Calculated properties

formula & symmetry & case & method & remark & result \\
\hline
isolated Ir impurity on an outermost-layer site of the (0001) surface of ferromagnetic Co & - & - & RPBE on rescaled rev-vdW-DF2 geometries & the same calculation in rev-vdW-DF2 missed its lab check on pure metals & E$_{sub}$ (Ir from Ir(s), Co to FM Co(s)) -0.11 eV; E$_{segr}$ from a like site at 4.0 Å depth to this site (negative if exothermic) -0.19 eV \\
4H-SiC & P63mc & S on C's site next to vanadium (V, which isn't a vacancy) on Si's site, 4H polytype, charge +2, spin 1/2, on the quasi-cubic site of C and the quasi-cubic site of Si, about Cs symmetry, nucleus: V with 4 C at 1.88 to 2.33 Å, 1 S at 2.38 Å and 1 Si at 2.61 Å, part of the defect and with the most spin & PBEsol on HSE06 geometries & transition-metal guests' couplings missed their lab check; the orbital term is left out, and may be large & Fermi contact contribution to the ⁵¹V hyperfine coupling -96.1 MHz; A$_{dip}$(⁵¹V) (A$_{∥}$ = A$_{iso}$ + 2A_dip) -74.5 MHz \\
Co/Ag(2 ML)/Ru(0001) (single adatom, pseudomorphic film) & - & - & r2SCAN+rVV10 & not checked against measurements; a lower site may have been missed; the adatom is metastable, as it's lower once it enters or rearranges the surface; it may sink or react before it hops; the adatom is partly embedded, or the surface buckles under it; probably depends on the cell's size; the added element's arrangement is assumed & activation barrier for atomic exchange between the adatom and the surface layer 0.623 eV \\
HfO2 & Pca21 & La on Hf's site next to Mg on Hf's site, in its lowest form at each charge & HSE06 & not checked against measurements & defect relaxation volume for q = 0 13.0 Å³ \\
aqueous half-reaction [SnCl2(H2O)4]²⁺ + 2 e⁻ ⇌ [SnCl2(H2O)] + 3 H2O & - & - & ωB97M-V/SMD//B3LYP-D4 with no outer waters and a literature proton hydration energy & this method missed its lab check; the method's mean absolute error on like measurements is 0.49 V & standard half-cell reduction potential versus SHE 0.98 V \\
NbN & Fm$\bar{3}$m & stretched along [111] with all other stress components relaxed to a constant 2 GPa hydrostatic tension, stress and strain in excess of their hydrostatic values & PBEsol & in r2SCAN the structure is unstable, or nearly so, even before it's strained & true stress in tension at 1% strain 1.92 GPa; true stress in tension at 2.5% strain 5.04 GPa; true stress in tension at 5% strain 10.7 GPa; true stress in tension at 7.5% strain 15.5 GPa; true stress in tension at 10% strain 19.5 GPa; true stress in tension at 11.2% strain 20.3 GPa \\
amorphous indium-zinc oxide (2:1 In:Zn) & - & O atom (neighbours Zn at 1.96 Å (which has 4 O), In at 2.16 Å (5 O), In at 2.31 Å (5 O), In at 2.38 Å (6 O); 2.37 Å from the defect) at an O vacancy (charge +2; the missing O was bonded to 4 In; nearest metals In at 2.0 Å, In at 2.1 Å, In at 2.3 Å, In at 2.6 Å and In at 3.4 Å), 1 eV smearing, energy calibration from the experimental ZnO peak position & r2SCAN with half a core hole & such values missed their lab check; a learned potential made the glass & O K-edge absorption onset at a cross section of 0.25 Mb 530.79 eV; spectral centroid E$_{c}$ of the oxygen K-edge absorption in the range 528 to 548 eV 538.09 eV; X-ray absorption peak energy E$_{p}$ (O K edge, 1st of 4 peaks) 534.0 eV; photon energy of O K-edge absorption peak 2 of 4 535.3 eV; energy of the 3rd of 4 peaks in the O K-edge XAS spectrum 537.4 eV; O K-edge XANES peak energy (peak 4 of 4) 543.8 eV \\
diamond cubic Si & Fd$\bar{3}$m & S–Sn defect pair (S$_\text{Si}$–Sn$_\text{Si}$), charge +1, spin 1/2, about C3v symmetry, nucleus: Si with 4 Si at 2.35 to 2.36 Å, 8.12 Å from the atom with the most spin, mean of 3 alike & PBEsol on HSE06 geometries & probably depends on the cell's size; the isotropic part lacks core polarization & Fermi-contact hyperfine coupling a for silicon-29 -11.4 MHz; axial spin-dipolar term b of the ²⁹Si A-tensor (A∥ = a$_{iso}$ + 2b) -0.23 MHz \\
encounter complex of RuCl4 and (CH3)3CNH2 in the gas-phase protolysis yielding Ru((CH3)3CNH)Cl3 and HCl & - & singlet spin state & ωB97X-D3(BJ) & spin-contaminated & r_H–Cl (bond formed during the reaction) 2.65 Å; Mayer bond index of the H-Cl bond that the reaction creates 0.00 \\
gaseous SbHF2 & - & name: difluorohydridoantimony & binary-encounter-Bethe (BEB) theory on G0W0 levels//ωB97X-D3(BJ) & not checked against measurements & total EI cross section (100 eV) 6.52 Å²; total EI cross section (200 eV) 5.54 Å²; total EI cross section (500 eV) 3.46 Å²; total EI cross section (1000 eV) 2.15 Å² \\
Pca2_1 Hf$_{0.5}$Zr$_{0.5}$O$_{2}$(001) ferroelectric capacitor with Si-terminated CoSi$_{2}$(001) electrodes under short-circuit boundary conditions & - & 8 cation planes thick, ordered alloy, fluorite-type CoSi2 strained to fit the film, abrupt single-domain model, polarization counted from cubic fluorite, with 1/2 O added for each outermost cation at its top interface, polarized away from the top interface & PBEsol on r2SCAN+rVV10 geometries & not checked against measurements; the electrode is strained by up to 5.1%; includes any change in the interface's reconstruction & oxidation energy of the stoichiometric interface (relative to O$_{2}$ at 0 K, uncorrected) -3.74 eV per O added \\
lone Bi adatom on stepped Ir(111) at the B step (triangular microfacet) & - & - & PBEsol & the same calculation in r2SCAN+rVV10 missed its lab check on metal adatoms & adsorption energy of the adatom attached to the step from the lower terrace, free-atom reference (negative = bound) -5.319 eV \\
short-circuited W(110)/Hf$_{0.5}$Zr$_{0.5}$O$_{2}$(001)/W(110) capacitor with a polar Pca2_1 film & - & 8 cation planes thick, ordered alloy, bcc W strained to fit the film, abrupt single-domain model, polarization counted from cubic fluorite, with Nb in place of the metal of the electrode's first plane at its top interface, polarized toward the top interface, planes counted from the interface that the polarization points away from & r2SCAN+rVV10 & not checked against measurements & mean QTAIM charge of the cations in cation plane 7 2.66 e; mean QTAIM charge of the cations in cation plane 8 2.16 e \\
rhombohedral LaAlO$_{3}$ & R$\bar{3}$c & Mg–H defect pair (Mg$_\text{Al}$–H$_\text{i}$), most stable configuration of each charge state & HSE06 & not checked against measurements & (0/−2) transition level above the valence band 4.47 eV \\
hydroxylated monoclinic-phase ZrO$_{2}$($\bar{1}$11) at 4.5 bridging OH per nm² & - & reaction O-Zr(NEt2)3* + H2O → O-Zr(NEt2)2(OH)* + HNEt2 (co-reactant's ligand exchange; following O-H* + Zr(NEt2)4 → O-Zr(NEt2)3* + HNEt2; the grafted Zr is bonded to two O of the surface), periodic cell with a 1.33 nm² cross section & HSE06-D3(BJ)//r2SCAN+rVV10 & - & theoretical HOMO–LUMO gap of the thin slab before reaction (including surface states) 3.96 eV; vacuum-aligned highest occupied eigenvalue of the initial slab -5.31 eV; energy of the slab's lowest unoccupied state relative to the vacuum level before reaction -1.35 eV; theoretical thin-slab band gap with surface states for the activated complex 4.09 eV \\
non-polar orthorhombic (Pbcn) HfO2 with La on 3.12% of the cation sites and V on 3.12% of the cation sites & - & stress-free, one quasi-random Hf30LaVO64 cell & PBEsol & not checked against measurements & total energy relative to the ferroelectric orthorhombic phase (Pca21) 42.6 meV per formula unit \\
β-Si$_{3}$N$_{4}$(0001) surface with 6.0 Cl atoms and 6.0 NH groups per nm² & - & etch step (*N)2(*NH)SiCl + HCl(g) + H2O(g) → (*N)2SiCl2···*NH2 + H2O(g) (HCl adding across the Si-N back bond (to *NH), with H2O as the proton's relay), periodic slab with a lateral area of 1.50 nm² & r2SCAN+rVV10 & this method missed its lab check on barriers; a higher saddle may lie on the way; a lower path may exist & activation energy E$_{a}$ with respect to the adsorbed reactant state 2.02 eV; transition-state energy relative to the separated reactants 1.41 eV; reverse barrier from an intermediate 0.48 eV; effective activation energy E$_{a}$,eff (largest rise from any state to any subsequent state, desorption included) 2.37 eV \\
amorphous SiBCN with 8% H (modelled as Si28B24N54C8H10) & - & reaction B-N + CH3OH → B-OCH3 + H-N of one molecule with one B-N bond, at one 1.51 Å bond picked as typical, with the attacked B bonded to 2 N and 1 C, and the leaving N to 1 B and 2 Si at angles of 124° and 140° to the bond & r2SCAN+rVV10 & the glass is a bond-switching model; this glass's gap and easiest reactions may be those of defects & zero-point energy correction to the pre-reaction complex energy (relative to the free gas and the empty glass) 0.05 eV \\
Ti atom inserted into amorphous W$_{50}$Si$_{20}$N$_{30}$ & - & seeded in the largest open-volume sites and relaxed, site-averaged & r2SCAN & this method missed its lab check; a learned potential made the glass; other atoms move most in some hops; the glass settled further at some sites; single hops understate the barrier to diffusion & energy barrier of the most facile single hop 1.82 eV; solution energy at the saddle point of the lowest-barrier hop, relative to bulk Ti 0.40 eV \\
the reaction cyclo[CH(SiI2)CHCHCHCH]* → cyclo[CH(SiI)CHCHCHCH]* + I* on Si-terminated ZrSi2(021) (axes c < a < b) & - & - & harmonic transition-state theory on optB88-vdW//rev-vdW-DF2 & the same calculation in rev-vdW-DF2 missed its lab check on barriers; the saddle is mainly another motion than the bond's breaking & log10 k$_{fwd}$ (s⁻¹) at 200 °C 11.6; log10 k$_{fwd}$ (s⁻¹) at 300 °C 11.8; log10 k$_{fwd}$ (s⁻¹) at 400 °C 12.0; log10 of the reverse rate coefficient in s⁻¹ per surface site at 300 °C, for unit coverages of the reacting species 3.9 \\
Al(C2H5)2(dmap) adsorbed on Al-terminated Ni2Al3(10-11) & - & dmap: 1-dimethylamino-2-propoxide & detailed balance with unit sticking on r2SCAN+rVV10//rev-vdW-DF2 & the same calculation in rev-vdW-DF2 missed its lab check on binding energies & log10 of the desorption rate constant in s⁻¹ at 200 °C -2.8; log10 of the desorption rate constant in s⁻¹ at 300 °C 0.9; log10 of the desorption rate constant in s⁻¹ at 400 °C 3.5 \\
Ga$_{2}$O$_{3}$ & R$\bar{3}$c & corundum prototype, shear system (0001)[$\bar{1}$100], all other strains free to relax & PBEsol & past the first instability in r2SCAN & true shear stress τ at γ = 17.5% 11.8 GPa; true shear stress τ at γ = 21% 12.7 GPa; true shear stress τ at γ = 24.5% 12.5 GPa; true shear stress τ at γ = 28% 10.3 GPa \\
MoCl4 adsorbed on Si-terminated tetragonal MoSi2(112) precovered with 7.3 H per nm² & - & 1.24 nm² cell & optB88-vdW//rev-vdW-DF2 & the same calculation in rev-vdW-DF2 missed its lab check on clean surfaces & adsorbate binding energy (negative = attractive) -2.01 eV \\
antiparallel bilayer of H-WTe2 on PtS2 sliding from AbC AcA to AbC BaB stacking & - & bottom-up stacking notation, uppercase anions, strained into a commensurate 1×1 cell & LDA & not checked against measurements & in-plane lattice constant 3.496 Å; electrostatic potential step change (top − bottom, in vacuum) -275.3 mV; reversible 2D polarisation P$_{⊥}$ (half the absolute change in perpendicular dipole moment per unit area) 1.219 pC/m; sliding barrier (out of AbC AcA stacking) 51.38 meV per unit cell; sliding barrier per area (out of AbC AcA stacking) 4.853 meV/Å²; interlayer sliding barrier, starting from the AbC BaB stacking 15.19 meV per unit cell \\
In-Ga-Zn oxide (amorphous, 2:1:2 metal atomic ratio) & - & In atom (bonded to 4 O and 1 H; to 5 O without the defect; 2.13 Å from the defect) at an O vacancy holding one H (charge +1; as H on metal; the missing O was bonded to 2 In and 1 Zn; nearest metals In at 2.0 Å, Zn at 2.1 Å, In at 2.1 Å, Zn at 2.9 Å and Ga at 3.6 Å) & r2SCAN & such values missed their lab check, which had only other elements; a learned potential made the glass; the sign means little, as η is near 1 & C_Q(¹¹⁵In) 221 MHz; electric field gradient asymmetry parameter 0.95 \\
MgZn7Se8 & F-43m & interstitial Si, an ordered alloy & G₀W₀@r2SCAN + r2SCAN relaxation energies & a lower state may be missing; the host's gap may be too narrow; not converged with the cell's size; not checked against measurements & (+2/0) transition level above the valence band 1.67 eV \\
gas-phase conversion of WH$_{3}$Cl$_{3}$ to WH$_{4}$Cl$_{2}$ via protonolysis by H$_{2}$ with release of HCl & - & - & ωB97M-V//ωB97X-D3(BJ) & this method missed its lab check on activation energies; a lower saddle may exist & H(TS) − H(separated reactants) at 298 K on the singlet (S = 0) surface 125.3 kJ mol⁻¹ \\
α-cristobalite SiO2(101) with 4.9 single silanols per nm² & - & band of the rock of CH3 bonded to N (mixed with the antisymmetric N-C stretch of CH3 bonded to N; the 3rd highest in wavenumber of 3 such; 6 modes per cell) at the reacting site after the step O-H* + HfCp(NMe2)3 → O-Hf(NMe2)3* + CpH, 1.6 nm² cell & rev-vdW-DF2 & such values missed their lab check in r2SCAN+rVV10; the product may have lower forms & intensity-weighted mean harmonic frequency 1036 cm^-1 \\
interstitial H near the SiO$_{2}$/4H-SiC interfaces on both polar faces (model 3) & - & 0.1 Å into the amorphous SiO2 from interface 2, the C face, (000-1), of 4H-SiC against SiO2, bonded to 1 C at charge +1, bonded to 1 Si at charge -1 & TASK & one site in one model; one charge is only metastable; the same calculation in HSE06 missed its lab check & thermodynamic transition level ε(+1/0) relative to the 4H-SiC valence band maximum 3.08 eV \\
In-Ga-Zn oxide (amorphous, 10:1:1 metal atomic ratio) & - & O atom (of a hydroxyl; neighbours Zn at 1.93 Å (which has 5 O), In at 2.08 Å (6 O); H at 0.996 Å; 1.0 Å from the defect) at interstitial H (charge +1; as a hydroxyl; nearest metals In at 2.6 Å, In at 2.6 Å, Zn at 2.7 Å, In at 2.8 Å and In at 3.3 Å) & LAK on r2SCAN geometries & such values missed their lab check; a learned potential made the glass; the sign means little, as η is near 1 & oxygen-17 quadrupolar coupling C_Q -4.07 MHz; electric field gradient asymmetry parameter 0.89 \\
Si$_{3}$Ge (space group P-4m2) in which Sn replaces 1.04% of the Si atoms (3.8×10²⁰ cm⁻³) & - & ordered alloy, neutral dopants (periodic supercell), site neighbored by 2 Si and 2 Ge, pristine r2SCAN lattice, site symmetry mm2, spin-orbit coupling excluded & HSE06 on r2SCAN geometries & not checked against measurements; another form is close in energy, and other methods may prefer it & host-band free-carrier density normalised to the dopant density 0.00; theoretical occupied–unoccupied gap of the doped cell on the sampled k-grid 0.879 eV \\
amorphous indium-zinc oxide (5:1 In:Zn) & - & O atom (bonded to 3 In and 1 Zn; 3.27 Å from the defect) at an O vacancy (charge +2; the missing O was bonded to 4 In; nearest metals In at 2.3 Å, In at 2.7 Å, In at 2.7 Å, In at 2.8 Å and In at 3.4 Å) & r2SCAN & not checked against measurements; a learned potential made the glass; without the cell's charged background, about 0.2 eV higher per unit of positive charge; with the core hole its sign may differ & initial-state O 1s core-level shift (CLS) from the mean O binding energy in the defect-free film -0.04 eV; initial-state oxygen 1s core-electron binding energy minus that of the same atom without the defect 0.06 eV \\